When Sn replacing Zn in zinc-blende ZnSe (N↑ − N↓ equivalent to 1 μB at q = +1 and 0 μB at q = 0) is calculated with HSE06, the trap level Et − Ev (+1/0) is 1.49 eV and the trap depth Ec − Et (+1/0) is 0.93 eV.
We ran HSE06 on a pair made of H in an interstitial position and Ca replacing Zr in monoclinic ZrO2 (most favourable atomic arrangement for each defect charge) (remark: the pair may not be bound; not checked against measurements) and found that its trap level Et − Ev (−1/−3) is 4.50 eV, its ∂(ε(-1/-3) − E_VBM)/∂P is 9 meV/GPa and its pressure coefficient of the depth of the (-1/-3) charge transition level below the conduction band edge is -13 meV/GPa.
We ran HSE06 on W in an interstitial position in monoclinic HfO2 (remark: a lower state may be missing; spin-orbit coupling matters here, and is left out; less sure for a partly filled d or f shell; a charge may not be stable; the host's gap may be too narrow; this method missed its lab check) and found that its trap level Et − Ev (0/−1) is 5.08 eV, its trap depth Ec − Et (0/−1) is 0.64 eV, its trap level Et − Ev (−1/−2) is 5.14 eV and its trap depth Ec − Et (−1/−2) is 0.59 eV.
We ran HSE06 on a pair made of an As vacancy defect and Be replacing Al in zinc-blende AlAs (most favourable atomic arrangement for each defect charge) (remark: not checked against measurements) and found that its trap level Et − Ev (0/−1) is 1.73 eV, its ∂(ε(0/-1) − E_VBM)/∂P is -22 meV/GPa and its pressure coefficient of the depth of the (0/-1) charge transition level below the conduction band edge is 1 meV/GPa.
When Zn replacing In in bixbyite In2O3 (6-fold O-coordinated In site, mean distance 2.19 Å, total magnetic moment 1 μB for q = 0 and 0 μB for q = -1, metastable configuration for q = 0) is calculated with r²SCAN (remark: the same atoms are lower as another defect; this method missed its lab check), the trap level Et − Ev (0/−1) is 0.52 eV and the trap depth Ec − Et (0/−1) is 1.14 eV.
When P on Si's site next to a vacancy of Si in 4H-SiC (P63mc) (on the hexagonal site of Si and the quasi-cubic site of Si, net spin 2 μB at charge +1 and 3 μB at charge 0, in a metastable form at charge +1) is calculated with DD-r2SCAN (remark: the same atoms are lower as another defect; may be a broken-symmetry spin state; the spin is unsure), the trap level Et − Ev (+1/0) is 0.96 eV and the trap depth Ec − Et (+1/0) is 2.54 eV.
When Au in an interstitial position in ordered Hf0.5Zr0.5O2 (No. 4) (alloy with ordered site occupancies) is calculated with HSE06 (remark: a lower state may be missing; spin-orbit coupling matters here, and is left out; the carriers may be the host's own; less sure for a partly filled d or f shell; the host's gap may be too narrow; this method missed its lab check), the trap level Et − Ev (+3/+1) is 1.76 eV, the trap depth Ec − Et (+3/+1) is 3.98 eV, the trap level Et − Ev (+1/−1) is 3.44 eV and the trap depth Ec − Et (+1/−1) is 2.30 eV.
When O on N's site in wurtzite AlN (P63mc) (net spin 0 μB at charge +1 and 1 μB at charge 0) is calculated with HISS (remark: one charge is never the lowest (negative U); this method missed its lab check), the trap level Et − Ev (+1/0) is 5.94 eV and the trap depth Ec − Et (+1/0) is 0.68 eV.